Mg₃₂PtV₇O₄₀ (P2/m) was studied in r2SCAN+U, where its mass density equals 4.27 g/cm^3 and its energy relative to competing phases equals 88 meV atom⁻¹. Within r2SCAN+rVV10, the (010) surface of CuHgBeAlTe4 (Pc) is found to have a VBM depth below vacuum of 5.10 eV. La₂OCl₄ (P2₁/m) was studied in r2SCAN+U ΔSCF, scaled to measurement, where its estimated position of the lowest-energy 4f–5d absorption of trivalent cerium equals 3.39 eV. Within HSE06, orthorhombic ZnGeN2 (Pna21) is found to have a formation energy from the elements of -0.26 eV per atom. Al12Zr35N25 (C2/m) was studied in PBEsol, where its bulk modulus K equals 188 GPa. Within HSE06, HgSc2HfS6 (Imma) is found to have a computed lowest direct bandgap of 1.61 eV and a computed Eg (with SOC) of 1.59 eV. Within HSE06, CaScAl₃O₇ (Cc) is found to have a computed lowest direct bandgap of 6.16 eV, a mass density of 2.87 g/cm^3 and an energy relative to competing phases of 37 meV atom⁻¹. Within r2SCAN+rVV10, In₂Se₃ (P31m) is found to have an E_exf of 37.9 meV/Å^2 and an E_exf (no vdW term) of 21.6 meV/Å^2. Within r²SCAN, Zr₃Si₂As₄ (Pmmn) is found to have an average volume per atom of 18.4 Å³/atom. Within r2SCAN+DMFT at 600 K, Gd₂VO₂Se₂ (R3̄m) (double counting: following, kelvin: 600) is found to have a magnetic-ion PDOS normalized to the total DOS at the poorer DMFT gap edge (0 when the gap is absent or determined by a wide band) of 51 %. Within r²SCAN, Y₆ZrTe₈ (P1̄) (remark: the magnetic order is undecided) is found to have a largest site-resolved magnetic moment of 0.75 μB, a saturation magnetic polarisation Js of 0.02 T, an absolute spin polarisation at the Fermi level of 26 % and an E(lowest non-FM order) − E(FM) of 5 meV per magnetic atom. Mn₄SiP₃ (Pm) was studied in r²SCAN (remark: the magnetic order is undecided), where its net spin moment equals 0.00 μ_B/atom. Within r²SCAN, CaMn6Sn6 (P6/mmm) is found to have a net spin moment of 0.00 μ_B/atom. Zr₃C₂As₂ (P3̄m1) was studied in r²SCAN, where its G equals 86.8 GPa and its Young's modulus equals 220 GPa. Within HSE06, Li₂HgSnSe₄ (Pmn2₁) is found to have a computed bandgap energy of 1.90 eV. Experiment gives it a band gap of 1.93 eV (single crystal). Within HSE06, ZnAu₂SiTe₄ (P4̄) is found to have an average volume per atom of 39.5 Å³/atom.